Formula & Symmetry & System & Method & Remark & Result & experiment \\
\hline
Rb2ZnCl4 & Pnma & (010) surface & r2SCAN+rVV10 & perhaps lowered by a distortion & surface energy σ 0.2 J/m^2 & - \\
Zn$_2$CdF$_6$ & P4$_2$/mnm & - & r²SCAN & - & atomic volume 13 Å^3/atom & - \\
Sr$_3$GeO$_5$ & P4/ncc & - & an estimate of Ce³⁺'s light (r2SCAN+U ΔSCF and a learned potential's force constants, scaled to measurement) & - & estimated Ce³⁺ 5d→4f emission energy 2.75 eV & - \\
SnZn$_2$GeAs$_4$ & I-4 & neutral Zn monovacancy (VZn), Zn-rich & r²SCAN & - & formation energy E$_f$ 2.3 eV & - \\
BeCO3 & P3121 & - & r2SCAN+rVV10 & - & atomic volume 9 Å^3/atom & - \\
SnPtO$_4$ & Pnma & - & r2SCAN+rVV10 & - & modulus of rigidity (G) 75 GPa; Young's modulus of elasticity 193 GPa & - \\
ordered Cd$_{0.5}$Zn$_{0.5}$S & Pna2$_1$ & - & r²SCAN & - & ΔH$_f$ -0.9 eV atom⁻¹ & - \\
PtCs$_2$Ge$_2$ & C2/c & NM calculation & r2SCAN+rVV10 & - & atomic volume 33 Å^3/atom & - \\
lead pyrotantalate (Pb$_2$Ta$_2$O$_7$) & C2 & - & r²SCAN & - & modulus of rigidity (G) 50 GPa; Young's modulus of elasticity 129 GPa & - \\
Y2Ge2O7 & C2/m & - & HSE06 & - & calculated band gap 5.9 eV & - \\
Ni$_3$CoLa$_8$ & Pm & (010) facet & r²SCAN & - & r2SCAN energy change on adsorption of CH$_4$ without dissociation -0.14 eV & - \\
Sn$_7$O$_8$ & P2$_1$/c & - & r²SCAN & - & D$_{calc}$ 5.94 g/cm³; cohesive energy 4.49 eV atom⁻¹ & - \\
Y8Rh3Pt21 & Fm-3m & - & r²SCAN & - & calculated band gap 0.0 eV & - \\
CaSnTeO6 & P312 & - & HSE06 & - & HSE06 main Raman peak position in the region above 50 cm⁻¹ 709 cm-1; dS/dΩ of the strongest Raman line with ω > 50 cm⁻¹ (HSE06) 153.7 10⁻⁹ per cm and steradian; total Raman dS/dΩ (HSE06, non-LO modes with ω > 50 cm⁻¹) 269.3 10⁻⁹ per cm and steradian; fraction of the total integrated Raman intensity in the strongest peak (HSE06) 57 %; frequency of the highest optical mode at Γ calculated with the HSE06 hybrid functional, neglecting LO–TO splitting 709 cm-1 & - \\
Ir16ZnAl15 & Fm-3m & - & r²SCAN & - & ΔH$_f$ -1.0 eV atom⁻¹ & - \\
Ti2IrPtGe2 & P-4m2 & - & r²SCAN & - & atomic volume 17 Å^3/atom & - \\
IrGaTe$_4$ & P2/m & - & r2SCAN+D4 & - & atomic volume 25 Å^3/atom & - \\
Au$_2$Mn$_3$MgTe$_{12}$ & P2$_1$ & - & r²SCAN & - & D$_{calc}$ 6.92 g/cm³; energy relative to competing phases 55 meV atom⁻¹; cohesive energy 2.82 eV atom⁻¹; DOS(E$_F$) 0.29 per eV per atom & - \\
Hf$_9$N$_4$S$_8$ & P-3m1 & (0001) facet & r²SCAN & - & vacuum work function 3.9 eV & - \\
Sr$_7$GdAg$_8$SiO$_{32}$As$_7$ & Cm & - & r²SCAN & the magnetic order is undecided & largest atomic magnetic moment 6.86 Bohr magnetons; saturation magnetization 0.10 T; magnetic energy difference ΔE = E$_{other}$ − E$_{FM}$ (lowest-energy other order) 0.0 meV per magnetic atom & - \\
tungsten digermanide (WGe$_2$) & I4/mmm & - & r²SCAN & - & D$_{calc}$ 12.10 g/cm³; energy relative to competing phases 129 meV atom⁻¹; cohesive energy 5.11 eV atom⁻¹; DOS(E$_F$) 0.20 per eV per atom & density = 12.1 g/cm³ (MoSi2 type, X-ray density, Ge-rich limit of homogeneity range, X-ray powder diffraction) \\
β-TeO2 & Pbca & (001) surface & r2SCAN+rVV10 & - & electron affinity (semilocal DFT) 3.33 eV; semilocal ionization energy 5.93 eV & - \\
BaTeS$_3$ & Pnma & Te-site Sb (SbTe) & r2SCAN, against HSE06's band edges & - & acceptor ionisation energy (E$_A$ − E$_V$) 1.04 eV; distance of the deepest charge transition level from the closer band edge 1.04 eV & - \\
Sn$_5$Al$_3$Ir$_8$Ta$_8$Li$_3$ & Cm & - & r²SCAN & - & ΔH$_f$ -0.7 eV atom⁻¹ & - \\
InTe3 & P4/nmm & (114) surface & r2SCAN+rVV10 & - & surface energy σ 0.3 J/m^2 & - \\
D022 VPt3 & I4/mmm & (112) surface, slab: large & RPBE & - & RPBE ΔE$_{ads}$(*C) 2.38 eV & - \\
magnesium orthophosphate (Mg$_3$(PO$_4$)$_2$) & P2$_1$/c & (10-1) facet & r²SCAN & - & surface energy σ 0.8 J/m^2 & - \\
BaZnS2 & P3121 & - & r²SCAN & - & ΔH$_f$ -1.7 eV atom⁻¹ & - \\
8H-carborundum & - & - & r²SCAN & - & electron effective mass for density of states calculations 0.84 m_e; m*$_{DOS}$,h 2.09 m_e; minimum energy separation to the next conduction band for states near the CBM 0.16 eV; lightest principal electron mass 0.35 m_e; electron effective mass in the heaviest direction 0.42 m_e; energy of the next band above the CBM at the same k-point, relative to the CBM 0.35 eV & SiC (phase not stated): electron mass = 0.6 m_e \\
cesium metatantalate (CsTaO$_3$) & Pbcm & - & r²SCAN & - & atomic volume 21 Å^3/atom & - \\
Al$_2$Si$_2$O$_7$ & P2$_1$/c & - & r2SCAN0 & - & ΔH$_f$ -3.2 eV atom⁻¹ & Al2Si2O7 (metakaolinite): formation enthalpy = -792.7 kcal/mol (298 K) \\
SnBa$_3$O$_5$ & C2 & - & r²SCAN & - & calculated band gap 3.4 eV & - \\